Calculated properties

Formula & Space group & Functional & Remark & Heat of formation [eV atom⁻¹] \\
\hline
KAuTe5 & Ibam & DFT-LDA & doubtful: it relaxed to a cell whose proportions differ from the given one's by over 8% & -0.16 \\
Ba₂O₃Sr & P-3m1 & SevenNet-l3i5 (machine-learned potential) & - & -2.56 \\